Q: What does HSE06+D3(BJ) give for C3H6N8 (space group P-1) (pressurized to 3 GPa)?
A: The CBM effective mass is 3.60 mₑ.

Q: What does LAK give for Bi6O8S (space group R-3)?
A: The CBM effective mass is 0.49 mₑ.